First-principles data

[r²SCAN] Ti₂N (dititanium nitride) (P4₂/mnm, no. 136), Co diffusing interstitially: magnetic moment of Co (at the transition state) = 0.29 μB, relaxation volume (at the transition state) = 9.8 Å³, shortest Co-Ti distance (at the transition state) = 2.07 Å, shortest Co-N distance (at the transition state) = 2.20 Å